First-principles data

[rev-vdW-DF2 on r2SCAN+rVV10 geometries] single Au atom on free-standing ML 1H-WS2 with a pair of nearest-neighbour vacant S columns (remark: the same calculation in r2SCAN+rVV10 missed its lab check): saddle-point energy for passing through, measured from the free-atom limit = 0.11 eV, energy relative to an adatom on the pristine sheet at the transition state for passing through = 0.93 eV
[r2SCAN+rVV10] single Sn atom on free-standing monolayer 1H-MoSe2 with a V_MoSe3 vacancy complex (one Mo and three neighbouring Se, cut from the upper face) (remark: this method missed its lab check; the top is a crossing of two electronic states): saddle-point energy for passing through, measured from the free-atom limit = -2.85 eV, ΔETS for passing through the sheet (ref. bulk Sn) = 0.54 eV, energy relative to an adatom on the pristine sheet at the transition state for passing through = -1.73 eV
[HSE06+rVV10 on r2SCAN+rVV10 geometries] single Ti atom on a suspended 1T-PtSe2 monolayer containing a single Pt vacancy (remark: the same calculation in r2SCAN+rVV10 missed its lab check; may not be converged; the atom pulls one of the sheet's from its place): saddle-point energy for passing through, measured from the free-atom limit = -4.84 eV
[RPBE on r2SCAN+rVV10 geometries] Ti adatom on a free-standing 1T-PtS2 monolayer with a nearest-neighbour S divacancy across the layer, one vacancy in the top and one in the bottom face (remark: the same calculation in r2SCAN+rVV10 missed its lab check; may not be converged; the empty opening is metastable): saddle-point energy for passing through, measured from the free-atom limit = -5.16 eV
[RPBE on rev-vdW-DF2 geometries] one Y atom on a free-standing 1H-NbS2 monolayer with a top-bottom S vacancy pair at the closest possible separation (remark: the same calculation in r2SCAN+rVV10 missed its lab check): saddle-point energy for passing through, measured from the free-atom limit = -4.08 eV, energy relative to an adatom on the pristine sheet at the transition state for passing through = 2.32 eV
[RPBE on r2SCAN+rVV10 geometries] one Li atom on free-standing monolayer 1T-HfS2 with one S vacancy in the upper face (remark: the same calculation in r2SCAN+rVV10 missed its lab check): saddle-point energy for passing through, measured from the free-atom limit = -0.16 eV, energy relative to an adatom on the pristine sheet at the transition state for passing through = 2.44 eV
[RPBE on r2SCAN+rVV10 geometries] one V atom on free-standing pristine monolayer 1T-HfS2 (remark: the same calculation in r2SCAN+rVV10 missed its lab check; the saddle is unconfirmed; an electronic state is unsure; may not be converged): saddle-point energy for passing through, measured from the free-atom limit = -0.67 eV
[r2SCAN+rVV10] lone niobium atom on a free-standing one-layer 1H-WSe2 membrane with one missing Se atom in the top face (remark: this method missed its lab check; the top is a crossing of two electronic states): saddle-point energy for passing through, measured from the free-atom limit = -1.32 eV, ΔETS for passing through the sheet (ref. bulk Nb) = 5.44 eV, energy relative to an adatom on the pristine sheet at the transition state for passing through = 0.38 eV
[RPBE on r2SCAN+rVV10 geometries] one Ru atom on free-standing nanoporous graphene with a F-terminated one-ring pore (6 C atoms removed, 6 rim atoms each bonded to one F) (remark: the same calculation in r2SCAN+rVV10 missed its lab check; the highest hop lies on one face, not in the crossing): saddle-point energy for passing through, measured from the free-atom limit = 0.12 eV, energy relative to an adatom on the pristine sheet at the transition state for passing through = 1.04 eV
[HSE06-D3(BJ) on r2SCAN+rVV10 geometries] one Si atom + free-standing SV graphene (one C vacancy) (remark: r2SCAN+rVV10 missed the one such barrier measured; partly strain, at r2SCAN+rVV10's lattice constant): E(TS) − E(sheet) − E(free atom) for passage through the sheet = -8.38 eV
[RPBE on r2SCAN+rVV10 geometries] one V atom on free-standing monolayer 1T-SnS2 with two S vacancies, one in each face and as close as they can be (remark: the same calculation in r2SCAN+rVV10 missed its lab check; may not be converged): saddle-point energy for passing through, measured from the free-atom limit = -3.50 eV, energy relative to an adatom on the pristine sheet at the transition state for passing through = 0.83 eV
[RPBE on r2SCAN+rVV10 geometries] single Au atom on a suspended 1T-PtSe2 monolayer containing a single Pt vacancy (remark: the same calculation in r2SCAN+rVV10 missed its lab check): saddle-point energy for passing through, measured from the free-atom limit = -0.76 eV, energy relative to an adatom on the pristine sheet at the transition state for passing through = -0.06 eV
[HSE06+rVV10 on r2SCAN+rVV10 geometries] Sr adatom on a free-standing 1T-SnS2 monolayer with a nearest-neighbour S divacancy across the layer, one vacancy in the top and one in the bottom face (remark: the same calculation in r2SCAN+rVV10 missed its lab check; may not be converged): saddle-point energy for passing through, measured from the free-atom limit = -2.31 eV, energy relative to an adatom on the pristine sheet at the transition state for passing through = 1.45 eV
[rev-vdW-DF2 on r2SCAN+rVV10 geometries] one Al atom on free-standing monolayer 1T-TiS2 with one S vacancy in the upper face (remark: the same calculation in r2SCAN+rVV10 missed its lab check): saddle-point energy for passing through, measured from the free-atom limit = -1.57 eV, energy relative to an adatom on the pristine sheet at the transition state for passing through = 1.71 eV
[RPBE on r2SCAN+rVV10 geometries] one Sc atom on a freestanding ML h-BN membrane with a single N-site vacancy (V_N) (remark: the same calculation in r2SCAN+rVV10 missed its lab check): saddle-point energy for passing through, measured from the free-atom limit = 1.00 eV, energy relative to an adatom on the pristine sheet at the transition state for passing through = 0.93 eV
[HSE06+rVV10 on r2SCAN+rVV10 geometries] one Nb atom on free-standing pristine monolayer 1H-WS2 (remark: the same calculation in r2SCAN+rVV10 missed its lab check): saddle-point energy for passing through, measured from the free-atom limit = 0.46 eV
[RPBE on r2SCAN+rVV10 geometries] Mo adatom on a free-standing 1T-PtS2 monolayer with a nearest-neighbour S divacancy across the layer, one vacancy in the top and one in the bottom face (remark: the same calculation in r2SCAN+rVV10 missed its lab check; includes a lasting relaxation of the sheet; the empty opening is metastable): saddle-point energy for passing through, measured from the free-atom limit = -2.60 eV, energy relative to an adatom on the pristine sheet at the transition state for passing through = -0.80 eV
[HSE06+rVV10 on r2SCAN+rVV10 geometries] single Cu atom on free-standing 1L 1H-MoS2 with one S vacancy in the upper face at ε = +4% (biaxial tension) (remark: the same calculation in r2SCAN+rVV10 missed its lab check; the top is a crossing of two electronic states): saddle-point energy for passing through, measured from the free-atom limit = -1.39 eV, energy relative to an adatom on the pristine sheet at the transition state for passing through = 0.60 eV
[rev-vdW-DF2 on r2SCAN+rVV10 geometries] one niobium atom on an unsupported 1T-phase HfSe2 monolayer with one selenium vacancy on the upper side (remark: the same calculation in r2SCAN+rVV10 missed its lab check; may not be converged): saddle-point energy for passing through, measured from the free-atom limit = -3.36 eV
[HSE06+rVV10 on r2SCAN+rVV10 geometries] single W atom on freestanding pristine monolayer 1H-MoSe2 (remark: the same calculation in r2SCAN+rVV10 missed its lab check; the top is a crossing of two electronic states): saddle-point energy for passing through, measured from the free-atom limit = -1.36 eV
[r2SCAN+rVV10 on rev-vdW-DF2 geometries] Fe adatom on free-standing O-doped 1H-TaS2 monolayer (one upper-face S replaced by O) (remark: this method missed its lab check; the path crosses beside the opening; noisy, as this method makes the sheet falsely magnetic): saddle-point energy for passing through, measured from the free-atom limit = -1.40 eV, energy relative to an adatom on the pristine sheet at the transition state for passing through = 2.56 eV
[HSE06+rVV10 on r2SCAN+rVV10 geometries] one Hf atom on free-standing pristine monolayer 1H-MoSe2 (remark: the same calculation in r2SCAN+rVV10 missed its lab check; the top is a crossing of two electronic states; a lower path may be missing; the highest hop lies on one face, not in the crossing): saddle-point energy for passing through, measured from the free-atom limit = -1.92 eV
[HSE06+rVV10 on r2SCAN+rVV10 geometries] lone manganese atom on a free-standing one-layer 1H-MoTe2 membrane with one missing Te atom in the top face (remark: the same calculation in r2SCAN+rVV10 missed its lab check; the path didn't fully converge): saddle-point energy for passing through, measured from the free-atom limit = -1.93 eV, energy relative to an adatom on the pristine sheet at the transition state for passing through = -1.22 eV
[HSE06+rVV10 on r2SCAN+rVV10 geometries] single Sb atom on suspended 1H-MoS2 monolayer with a 21.8° 5-7 tilt grain boundary having Mo-Mo bonds (remark: the same calculation in r2SCAN+rVV10 missed its lab check; the saddle is unconfirmed): saddle-point energy for passing through, measured from the free-atom limit = -0.55 eV, energy relative to an adatom on the pristine sheet at the transition state for passing through = -0.25 eV